Simulation summary

TiC/AlN/GaN heterostructure under +0.5% strain with a 14-monolayer barrier and In in plane 4 of the channel by PBE (remark: planes in order from the GaN) -> sheet density 21.8 10¹²/cm², mean barrier height 2.12 eV, least buckling of a nitride plane 0.57 Å, depth of the electron gas 7.84 Å, subband splitting 0.961 eV